Simulation summary

| Crystal | Symmetry | Case | experiment | Functional | Remark | Result |
|---|---|---|---|---|---|---|
| tetragonal Al3 Ba1 Zn1 | I4mm, no. 107 | germanium atom occupying an aluminum lattice site (5-fold site), 1 out of 15 | - | PBEsol | - | electronic density of states near the Fermi level (within about 0.4 eV) 0.338 states/eV per atom |
| monoclinic Cd4 Mg1 Se2 Te3 | Cm, no. 8 | - | - | HSE06 | - | computed smallest valence-to-conduction band gap at the same k-point 1.599 eV |
| BaNi2SnSb | P4/nmm | neutral Sb vacancy, 30-atom cell, from the pure elements | - | HSE06 | doubtful: it includes the strain energy of another functional's geometry | energy of formation 1.7 eV |
| tetragonal Cu2 Hg1 Sn1 Te4 | I4̄2m, no. 121 | beryllium atom occupying a copper lattice site, 1 out of 8 | - | r2SCAN-L | doubtful: it includes the strain energy of another functional's geometry | substitution energy E_sub 0.2 eV |
| CrB4 | Pnnm | (001) surface, 8.5 Å film | - | r2SCAN | - | E_vac − E_F 4.7 eV |
| triclinic Bi1 Nb1 O4 | P1̄, no. 2 | beryllium atom occupying a bismuth lattice site (6-fold site), 1 out of 4 | - | PBEsol | - | computed E_gap (HOMO-LUMO) 0.000 eV |
| cubic B1 N1 | F4̄3m, no. 216 | platinum atom occupying a boron lattice site, 1 out of 27 | undoped B1 N1 (zincblende, F-43m): band gap = 6.4 eV (300 K, indirect) | DD-RSH-CAM | doubtful: the moment doesn't fit the electron count, so bands are partly filled on this k-mesh | computed max. energy gap near E_F 1.942 eV; computed E_gap (HOMO-LUMO) 0.000 eV; total spin magnetic moment of the cell 1.25 Bohr magnetons; max. atomic spin moment m_s 0.646 Bohr magnetons |
| tetragonal Co1 Sn2 | I4/mcm, no. 140 | - | - | PBEsol+DMFT | - | largest local d moment surviving at long times in the paramagnet 0.175 Bohr magnetons; max. d-shell μ_inst 1.392 Bohr magnetons |
| β-GaS | P63/mmc | Hg substituting for Ga, 1 in 16 | - | r2SCAN+D3(BJ) | - | lattice parameter a 3.610 Å; c-axis lattice parameter 15.23 Å; mean dopant-site bond length (CN = 4) 2.528 Å; per-atom volume change ΔV/V_0 -0.102 % |
| (112̄0)-oriented rhombohedral As1 B4 P2 Sb1 surface | R3m, no. 160 | t_film = 6.7 Å | - | r2SCAN | - | ⟨d_NN⟩ 1.984 Å; height difference between the highest and lowest nuclei in the film 6.215 Å; separation of the closest pair of atoms 1.894 Å |
| (110)-oriented tetragonal Mo1 Rh4 surface | I4/m, no. 87 | t_film = 12.8 Å | - | r2SCAN | - | ⟨d_NN⟩ 2.613 Å; height difference between the highest and lowest nuclei in the film 11.67 Å; separation of the closest pair of atoms 2.556 Å |
| trigonal Cu1 Sc1 Y1 | P31m, no. 157 | neutral copper-site vacancy (3-fold site), 27-site supercell | - | HISS | - | electronic density of states near the Fermi level (within about 0.4 eV) 0.497 states/eV per atom |
| orthorhombic Co1 K2 Pd2 S4 | Fmmm, no. 69 | - | - | LDA | doubtful: it includes the strain energy of another functional's geometry | formation energy -0.8 eV per atom |
| monoclinic Bi2 Ni3 Se2 | C2/m, no. 12 | neutral bismuth-site vacancy (site 1 of 2), 28-site supercell | - | HSE03 | - | electronic density of states near the Fermi level (within about 0.4 eV) 0.239 states/eV per atom |
| Ga2Al5P7 | R3m | Se substituting for P (site 5 of 7), 1 in 21 | - | PBEsol | doubtful | substitution energy E_sub 0.6 eV |
| zircon-type GdVO₄ | - | titanium atom occupying a gadolinium lattice site, 1 out of 6 | - | mTASK | - | total spin magnetic moment of the cell 36 Bohr magnetons; max. atomic spin moment m_s 6.772 Bohr magnetons |
| (100)-oriented tetragonal Fr1 H2 Na1 surface | P4/nmm, no. 129 | t_film = 18.0 Å | - | r2SCAN | - | specific surface energy 0.2 J/m2 |
| tetragonal Al1 Cu3 Y2 Zn4 | P4̄m2, no. 115 | silicon atom occupying an aluminum lattice site, 1 out of 4 | - | r2SCAN | - | substitution energy E_sub 0.0 eV |
| monoclinic Hf2 S4 Se2 Zr1 | C2, no. 5 | - | - | rVV10 | doubtful | average electron effective mass 0.59 m0 |
| tetragonal Ca1 Cu4 Zn2 | I4/mmm, no. 139 | - | - | HSE06 | - | computed bandgap energy 0.0 eV |
| trigonal Fe1 K1 Mo2 O8 | P3̄m1, no. 164 | neutral potassium self-interstitial, 36-atom host supercell, chemical potentials taken from the elemental phases | - | vdW-DF2 | doubtful: it includes the strain energy of another functional's geometry | energy of formation -2.9 eV |
| monoclinic Cr1 Na2 O4 Sc1 | P2/m, no. 10 | - | - | SCAN | - | max. atomic spin moment m_s 2.827 Bohr magnetons |
| triclinic Br1 F6 Hg1 P1 | P1, no. 1 | 2D slab, 1-layer | - | HSE12+SOC | - | average electron effective mass 0.46 m0 |
| (101̄1)-oriented trigonal Bi1 Cs1 Na2 surface | P3̄m1, no. 164 | t_film = 8.9 Å | - | sX-LDA | - | computed smallest valence-to-conduction band gap at the same k-point 0.232 eV |
| B1 Mo1 | - | slab cut parallel to the (100) plane, around 8 angstroms thick, outermost molybdenum swapped out for tungsten | - | optB86b-vdW | - | E_vac − E_F 5.0 eV |
| FePt2 | P63/mmc | - | - | PBEsol | - | volume per atom 14 Å³ per atom |
| orthorhombic Fe1 O6 Pb2 Ta1 | Amm2, no. 38 | neutral oxygen-site vacancy (next to 1 Fe and 1 Ta), 30-site supercell | - | r2SCAN+rVV10 | not the ground state; doubtful: the run may have ended in a false, metastable or unconverged electronic or spin state | total spin magnetic moment of the cell 12.91 Bohr magnetons; max. atomic spin moment m_s 3.785 Bohr magnetons |
| monoclinic At2 Br1 | C2, no. 5 | 2D slab, 2-layer | - | rev-vdW-DF2 | - | ionization potential (IP) 6.0 eV |
| triclinic Ga5 In3 S4 Se4 | P1, no. 1 | neutral selenium-site vacancy (site 1 of 4), 32-site supercell | - | HSE06+D3(BJ) | - | computed max. energy gap near E_F 1.156 eV; computed E_gap (HOMO-LUMO) 1.156 eV |
| monoclinic Ir2 K2 Se1 Te3 | Cm, no. 8 | - | - | PBEsol0 | doubtful: it includes the strain energy of another functional's geometry | mixing energy relative to KIrTe₂ and KIrSe₂ in the R3̄m structure 17.11 meV/atom |
| Hf2TaS5Te | P1 | Se substituting for S (site 2 of 5), 1 in 20 | - | HISS | doubtful: the cells may differ in a second way, such as a distortion that only some of them made, so their differences needn't come from the stated change | electronic density of states near the Fermi level (within about 0.4 eV) 0.182 states/eV per atom |
| rhombohedral Ga1 Ni2 Sc4 Zn1 | R3̄m, no. 166 | lithium atom occupying a nickel lattice site, 1 out of 8 | - | optPBE-vdW | doubtful: it includes the strain energy of another functional's geometry | substitution energy E_sub 0.9 eV |